Simulation summary

r2SCAN predicts that Co2NiSi in Fm-3m has a volume of 10.6 Å³/atom.